| Formula | Case | Theory | Remark | Result |
|---|---|---|---|---|
| clean W(110) | reaction [C4H11OSi]* + Hf(NMe2)4 → NMe2* + [C4H11OSi]Hf(NMe2)3* (Hf(NMe2)4 = tetrakis(dimethylamido)hafnium) at a full inhibitor layer of methoxytrimethylsilane (bound by SiMe3(OMe) → SiC4H11O* + ½ H2; 2.7 per nm²), 1.48 nm² cell, gas at 10 Pa | transition-state theory on optB88-vdW//r2SCAN+rVV10 | not checked against measurements; an unconfirmed saddle; the product can fall back, so it assumes a further step that takes 1 s; with estimated vibrations | lg(r$_{net}$ / s⁻¹) per site, competing pathways excluded, T = 150 °C -27.5; lg(r$_{net}$ / s⁻¹) per site, competing pathways excluded, T = 250 °C -26.0; lg(r$_{net}$ / s⁻¹) per site, competing pathways excluded, T = 350 °C -25.0 |
| Ni segregated at the fcc Rh Σ5 (210)[001] symmetric tilt GB | substituting for Rh, 1.24 solute atoms per nm² | LDA + Landauer transport | the same calculation in r2SCAN missed its lab check on pure metals' clean boundaries; what a magnetic solute adds depends strongly on the functional; the functionals differ on the solute's moment; may not be converged; its magnetic state is unsure | additional specific resistance due to the solute 0.031 fΩ m²; Sharvin-corrected specific resistance 0.348 fΩ m²; ⟨R⟩, average electron reflection probability 44.9 %; specific Landauer conductance (per unit area) 1.292 ×10¹⁵ S/m² |